Computed values

r²SCAN gives the Ag$_3$Hf–alumina interface (remark: a learned potential made the glass) a work function of the separated electrode of 3.913 eV and an unrelaxed W$_{ad}$ of 1.077 J m⁻².
r²SCAN predicts that a film of niobium monoboride on aluminum phosphide (001) has an interfacial energy of 1.69 J m⁻².
a dielectric-dependent hybrid with spin–orbit coupling predicts that SrSnO3/BiAl0.25Sc0.75O3 on PrScO3(001) (remark: this method failed a lab check: barrier for electrons) has a barrier height for electrons going from SrSnO$_3$ to BiAl$_{0.25}$Sc$_{0.75}$O$_3$ of 0.279 eV.
r²SCAN predicts that a film of Pt$_3$Sn on H-terminated diamond(100) has an interfacial energy of 2.38 J m⁻².